Computed values

A (001)-oriented surface of Nb2W2Mo3 (space group C2/m) (21.1 Å film) was studied in DFT (r2SCAN), where its mean NN distance equals 2.687 Å, its separation of the film's two opposite outermost atomic planes equals 19.91 Å and its shortest nearest-neighbor distance equals 2.516 Å.
A (10-10) thin film of Mg2Co3Ga (about 8 Å thick (on the ordered crystal's own axes), with Cu for the outermost Co) was studied in DFT-PBEsol, where its mean NN distance equals 2.464 Å, its thickness between the outermost atoms equals 7.183 Å and its distance from a substituent to the closest unsubstituted atom of the slab equals 2.425 Å.
Within DFT (r2SCAN), the (110) surface of La3Ir3Ga2 (space group Cmcm) (7.8 Å film) is found to have a mean NN distance of 2.615 Å, a separation of the film's two opposite outermost atomic planes of 7.014 Å and a shortest nearest-neighbor distance of 2.532 Å.
Within DFT (r2SCAN), a (10-11)-oriented surface of Ir2Ni3 (space group R-3m) (9.1 Å film) is found to have a mean NN distance of 2.475 Å, a separation of the film's two opposite outermost atomic planes of 8.420 Å and a shortest nearest-neighbor distance of 2.386 Å.
A (10-10)-oriented surface of MgHf2Ni4Al (space group P-3m1) (7.1 Å film) was studied in DFT (r2SCAN), where its mean NN distance equals 2.411 Å, its separation of the film's two opposite outermost atomic planes equals 5.738 Å and its shortest nearest-neighbor distance equals 2.337 Å.
Within hybrid DFT (HSE06), a (100)-oriented surface of Cd4HgSeTe4 (space group Imm2) (4.5 Å film) is found to have a mean NN distance of 2.696 Å, a separation of the film's two opposite outermost atomic planes of 3.044 Å and a shortest nearest-neighbor distance of 2.589 Å.
A (100) thin film of ordered In0.25Ga0.75 (about 8 Å thick ({110} on the underlying tetragonal axes), with Zn for the outermost Ga) was studied in DFT-PBEsol, where its mean NN distance equals 2.844 Å, its thickness between the outermost atoms equals 6.843 Å and its distance from a substituent to the closest unsubstituted atom of the slab equals 2.801 Å.
Within DFT (r2SCAN), a (001)-oriented surface of Sc3Zn4Al2 (space group C2/m) (14.5 Å film) is found to have a mean NN distance of 2.630 Å, a separation of the film's two opposite outermost atomic planes of 12.45 Å and a shortest nearest-neighbor distance of 2.489 Å.
Within DFT (r2SCAN), a (110)-oriented surface of CoNi3Si4 (space group Pmc2_1) (8.5 Å film) is found to have a mean NN distance of 2.230 Å, a separation of the film's two opposite outermost atomic planes of 7.647 Å and a shortest nearest-neighbor distance of 2.168 Å.
Within DFT-PBEsol, a (001) thin film of Cr2TeO6 (about 9 Å thick, with S for the outermost O) is found to have a mean NN distance of 1.934 Å, a thickness between the outermost atoms of 9.776 Å and a distance from a substituent to the closest unsubstituted atom of the slab of 2.026 Å.
Within DFT (r2SCAN), a (010)-oriented surface of ZrPtGe (space group Pnma) (4.0 Å film) is found to have a mean NN distance of 2.603 Å, a separation of the film's two opposite outermost atomic planes of 2.745 Å and a shortest nearest-neighbor distance of 2.559 Å.
Within DFT-PBEsol, a (11-20)-oriented surface of ordered Hf0.75Ti0.25As (space group P3m1) (7.4 Å film) is found to have a mean NN distance of 2.550 Å, a separation of the film's two opposite outermost atomic planes of 6.262 Å and a shortest nearest-neighbor distance of 2.424 Å.